Simulation summary

PBEsol run on α-cristobalite SiO2(101) with 4.9 single silanols per nm², band of the Hf-O stretch of OH bonded to Hf (mixed with the bend of OH bonded to Hf; the 3rd highest in wavenumber of 3 such; 2 modes per cell) at the reacting site before the step Hf-O-H* + AlMe3 → Hf-O-AlMe2* + CH4 (earlier: HfCl4 binds at O-H and loses Cl as HCl, then H2O replaces the grafted group's Cl with OH, releasing HCl (three times)), 1.6 nm² cell finished: mean length of the stretching bonds = 2.028 Å